Calculated properties

Crystal  Symmetry  measured  Functional  Result
Na2Li2PtO4  C2/m  -  r2SCAN  density 5.258 g/cm3; average nearest-neighbour interatomic distance 2.016 Å; a 10.52 Å; b lattice parameter 3.161 Å; lattice parameter c 7.735 Å; lattice angle β of the conventional cell 128.4 °
ScSnTe3  P-31m  -  r²SCAN+D3(BJ)  density 5.438 g/cm3; average nearest-neighbour interatomic distance 2.793 Å; a 7.268 Å; lattice parameter c 7.297 Å; average Sn-site bond length (4 nearest neighbors) 2.747 Å
Ga4NAs3  Amm2  -  r2SCAN  density 5.478 g/cm3; average nearest-neighbour interatomic distance 2.213 Å; a 3.812 Å; b lattice parameter 7.643 Å; lattice parameter c 10.77 Å; avg. 1NN shell distance (Ga site) 2.237 Å
LiYAuIn  F-43m  -  r2SCAN  density 8.526 g/cm3; average nearest-neighbour interatomic distance 2.954 Å; a 6.822 Å; average In-site bond length (8 nearest neighbors) 2.954 Å
RhNbO4  Cmmm  -  PBEsol  density 6.540 g/cm3; average nearest-neighbour interatomic distance 1.991 Å; a 6.503 Å; b lattice parameter 6.580 Å; lattice parameter c 3.083 Å; average Nb-site bond length (6 nearest neighbors) 1.997 Å
BaRuFeS6  P-6m2  -  PBEsol  density 4.144 g/cm3; average nearest-neighbour interatomic distance 2.349 Å; a 6.008 Å; lattice parameter c 6.236 Å; average S-site bond length (2 nearest neighbors) 2.244 Å
strontium oxide  P42/mnm  SrO (cubic, Fm-3m): density 4.99 g/cm³ (single crystal, 300 K)  r2SCAN  density 3.810 g/cm3; average nearest-neighbour interatomic distance 2.408 Å; a 6.628 Å; lattice parameter c 4.111 Å; average Sr-site bond length (4 nearest neighbors) 2.418 Å
MnFe7  Fm-3m  -  r2SCAN  density 7.425 g/cm3
ordered GeS0.5TeSe0.5  Cm  -  rVV10  density 4.456 g/cm3; average nearest-neighbour interatomic distance 2.442 Å; a 11.48 Å; b lattice parameter 6.329 Å; lattice parameter c 6.156 Å; lattice angle β of the conventional cell 121.5 °
RbZnSbI6  P312  -  r2SCAN  density 4.193 g/cm3; average nearest-neighbour interatomic distance 2.974 Å; a 7.598 Å; lattice parameter c 8.191 Å; average Zn-site bond length (6 nearest neighbors) 2.864 Å
Sc2GeO4  R-3m  -  r²SCAN+D3(BJ)  density 3.780 g/cm3; average nearest-neighbour interatomic distance 1.973 Å; a 3.145 Å; lattice parameter c 34.85 Å; average O-site bond length (3 nearest neighbors) 1.978 Å
Na2LiAgBe4Sb4  C2/m  -  PBEsol  density 4.752 g/cm3; average nearest-neighbour interatomic distance 2.621 Å; a 17.69 Å; b lattice parameter 4.130 Å; lattice parameter c 7.148 Å; lattice angle β of the conventional cell 113.7 °
Au2MnGeS4  I-4  -  r2SCAN  density 6.240 g/cm3; average nearest-neighbour interatomic distance 2.332 Å; a 5.620 Å; lattice parameter c 10.95 Å; average Au-site bond length (4 nearest neighbors) 2.507 Å
HgIn4Sb4S  R3m  -  r2SCAN  density 5.830 g/cm3; average nearest-neighbour interatomic distance 2.738 Å; a 4.589 Å; lattice parameter c 55.24 Å; average Sb-site bond length (4 nearest neighbors) 2.816 Å
ordered MgS0.5Te0.5  P3m1  -  PBEsol  density 3.144 g/cm3; average nearest-neighbour interatomic distance 2.532 Å; a 4.278 Å; lattice parameter c 6.939 Å; average Mg-site bond length (4 nearest neighbors) 2.624 Å
Al2SSe2  Cm  -  r2SCAN  density 3.358 g/cm3; average nearest-neighbour interatomic distance 2.327 Å; a 12.73 Å; b lattice parameter 3.774 Å; lattice parameter c 5.540 Å; lattice angle β of the conventional cell 115.0 °